Ba4Mg3Zn [P4/mmm], +2.4% biaxial strain in the (001) plane by LDA => calculated Eg 0.00 eV
GaInPAs [Pmm2], at 0.5 GPa by GW (G₀W₀@HSE06) => calculated Eg 1.40 eV
WMo4Al3 [I4/mcm] by r²SCAN => calculated Eg 0.00 eV
Mn3Pt4Ni [Cmmm], +1.2% uniaxial strain along [100] by PBEsol+DMFT => calculated Eg 0.00 eV